Calculated properties

formula  symmetry  system  theory  remark  result
AuZnAs  P-42m  -  r2SCAN  -  calculated energy band gap 0.00 eV
MgSc₄Al₅  P4/mmm, no. 123  -1.5% biaxial strain in the (001) plane  PET-MAD-S 1.6 (machine-learned potential)  -  mean atomic volume 19.2 A^3/atom
CoAu₃Sn₄  P3̄m1, no. 164  -  PBEsol  -  wavenumber of the lowest-lying optical phonon at the Brillouin zone centre (negative if imaginary) 48.29 cm-1
AgRhGeS₄  Imma, no. 74  -  LC-ωPBE  -  onset energy of strong light absorption (abs. coeff. 10/μm) 6.216 eV; optical reflectivity at a wavelength of 589 nm 18.12 %; n(589 nm) 2.482; optical extinction coefficient at a wavelength of 589 nm 0.000; n(193 nm) 3.715; optical extinction coefficient at a wavelength of 193 nm 0.328
In₂Au₄BiSb  Amm2, no. 38  -0.8% uniaxial strain along [010]  r2SCAN  -  mean atomic volume 22.4 A^3/atom
C₃H₅N₃O₈  Cmc2₁, no. 36  -1% biaxial strain in the (001) plane  HSE06+D3(BJ)  -  effective mass of electrons 5.90 m_e
ordered W₀.₅Mo₀.₅O₃  -  isolated sheet, +0.8% biaxial strain in its plane  LDA+SOC  doubtful  electron affinity (EA) 6.94 eV
Ta8Mo  I4/mmm  -  SevenNet-l3i5 (machine-learned potential)  -  compression modulus 205 GPa
Pd3CuO  Pm-3m  -  PBEsol  -  volumetric mass density 9.790 g cm⁻³; average nearest-neighbor distance ⟨dNN⟩ 2.206 Å; unit-cell parameter a 4.074 Å; average distance from the Pd site to its 2 nearest neighbors 2.037 Å
Y₃PdNiCuSi₃  P6̄, no. 174  -2.4% biaxial strain in the (0001) plane  PBEsol  -  calculated energy band gap 0.00 eV
ZrSi₂  P6₄22, no. 181  -  MS0  -  DOS within ~0.2 eV of EF 0.400 states/eV per atom
TiGeSi₂O₈  Pm, no. 6  -  PBEsol  -  effective mass of electrons 0.99 m_e
V₄AlSn  I422, no. 97  -  PBEsol  without LO-TO splitting  highest Γ-point phonon frequency 449 cm-1
Mg₃Cd₂ZnS₆  P3m1, no. 156  -  PBEsol  -  calculated direct band gap 1.669 eV
ordered CdHf₀.₅Zr₀.₅N₂  P2/m, no. 10  on the lattice of Mg2HfZrN4  HSE06  -  θD from the mean sound velocity 527.8 K
YAlN₂  C2/m, no. 12  -  PBEsol  -  enthalpy of formation -1.39 eV atom⁻¹